DFT results

At the r2SCAN+rVV10 level, a freestanding (101)-oriented ZrO$_2$ thin film 8 cation layers thick, cut from the ferroelectric orthorhombic Pca2_1 phase (polar along c, added OH⁻/H⁺ ion pairs at 2 per 37 Å² cell, anion on the positive face and cation on the negative) (remark: not checked against measurements; it may have no barrier to the lower form; only metastable) shows a percent change in the distance between cation planes 1 and 2 with respect to the bulk (counting from the positively polarized surface) of -9.9 %, a percent change in the distance between cation planes 2 and 3 with respect to the bulk (counting from the positively polarized surface) of 4.8 %, a percent change in the distance between cation planes 3 and 4 with respect to the bulk (counting from the positively polarized surface) of -6.3 %, a percent change in the distance between cation planes 4 and 5 with respect to the bulk (counting from the positively polarized surface) of 2.4 %, a percent change in the distance between cation planes 5 and 6 with respect to the bulk (counting from the positively polarized surface) of -6.9 % and a percent change in the distance between cation planes 6 and 7 with respect to the bulk (counting from the positively polarized surface) of 4.3 %.
At the r2SCAN+rVV10 level, a free-standing α-Ga$_2$O$_3$(11$\bar{2}$0) slab (corundum, R$\bar{3}$c) with 5 cation layers (indices in the a, b, c = 5.0, 5.0, 13.4 Å setting, adsorbate-free) (remark: this method missed its lab check) shows a percent change in the distance between cation planes 1 and 2 with respect to the bulk (counting inward from each surface and averaging the two) of 3.4 % and a percent change in the distance between cation planes 2 and 3 with respect to the bulk (counting inward from each surface and averaging the two) of 0.4 %.
At the r2SCAN+rVV10 level, a free-standing (100) film of 6 cation layers cut from polar orthorhombic (Pca21) HfO2 (polar axis c, at -3% biaxial strain, bare) (remark: this method missed its lab check) shows a percent change in the distance between cation planes 1 and 2 with respect to the bulk (counting inward from each surface and averaging the two) of 1.8 %, a percent change in the distance between cation planes 2 and 3 with respect to the bulk (counting inward from each surface and averaging the two) of 0.8 % and a percent change in the distance between cation planes 3 and 4 with respect to the bulk (counting inward from each surface and averaging the two) of 0.5 %.
According to r2SCAN+rVV10, an unsupported (10$\bar{1}$0) nanosheet of 6 cation layers taken from the wurtzite polymorph of ZnO (P6_3mc) (2×1 supercell, 2 H$_2$O adsorbed on each surface per 34 Å² cell) (remark: not checked against measurements) has a percent change in the distance between cation planes 1 and 2 with respect to the bulk (counting inward from each surface and averaging the two) of 0.6 %, a percent change in the distance between cation planes 2 and 3 with respect to the bulk (counting inward from each surface and averaging the two) of 0.1 % and a percent change in the distance between cation planes 3 and 4 with respect to the bulk (counting inward from each surface and averaging the two) of 0.1 %.
According to r2SCAN+rVV10, a free-standing (10-10) film of 13 cation layers cut from α (corundum, R-3c) Al2O3 (indexed on a 4.8 × 4.8 × 13.0 Å cell, bare) (remark: this method missed its lab check) has a percent change in the distance between cation planes 1 and 2 with respect to the bulk (counting inward from each surface and averaging the two) of 0.2 %, a percent change in the distance between cation planes 2 and 3 with respect to the bulk (counting inward from each surface and averaging the two) of 7.1 %, a percent change in the distance between cation planes 3 and 4 with respect to the bulk (counting inward from each surface and averaging the two) of -3.3 %, a percent change in the distance between cation planes 4 and 5 with respect to the bulk (counting inward from each surface and averaging the two) of 2.3 %, a percent change in the distance between cation planes 5 and 6 with respect to the bulk (counting inward from each surface and averaging the two) of -0.8 % and a percent change in the distance between cation planes 6 and 7 with respect to the bulk (counting inward from each surface and averaging the two) of 0.3 %.
At the r2SCAN+rVV10 level, a freestanding (110)-oriented Hf$_{0.5}$Zr$_{0.5}$O$_2$ thin film 8 cation layers thick, cut from the ferroelectric orthorhombic Pca2_1 phase (polar along c, Hf and Zr ordered in alternate layers, after adsorption of 5 H$_2$O on each face of the 37 Å² cell) (remark: not checked against measurements) shows a percent change in the distance between cation planes 1 and 2 with respect to the bulk (counting inward from each surface and averaging the two) of 2.3 %, a percent change in the distance between cation planes 2 and 3 with respect to the bulk (counting inward from each surface and averaging the two) of -1.1 %, a percent change in the distance between cation planes 3 and 4 with respect to the bulk (counting inward from each surface and averaging the two) of 1.6 % and a percent change in the distance between cation planes 4 and 5 with respect to the bulk (counting inward from each surface and averaging the two) of -0.8 %.
According to r2SCAN+rVV10, a substrate-free ultrathin film of anatase-type TiO$_2$ (parent space group I41/amd, (101) orientation, 5 cation layers) (clean surface) (remark: this method missed its lab check) has a percent change in the distance between cation planes 1 and 2 with respect to the bulk (counting inward from each surface and averaging the two) of 0.2 % and a percent change in the distance between cation planes 2 and 3 with respect to the bulk (counting inward from each surface and averaging the two) of -0.4 %.
According to r2SCAN+rVV10, an unsupported (0001) nanosheet of 3 cation layers taken from the wurtzite polymorph of AlN (P6_3mc) (bare, faces named by its polarization as cut) (remark: this method missed its lab check; the film left that phase as it relaxed, and what it became depends on the search) has a percent change in the distance between cation planes 1 and 2 with respect to the bulk (counting from the positively polarized surface) of -14.3 % and a percent change in the distance between cation planes 2 and 3 with respect to the bulk (counting from the positively polarized surface) of -14.3 %.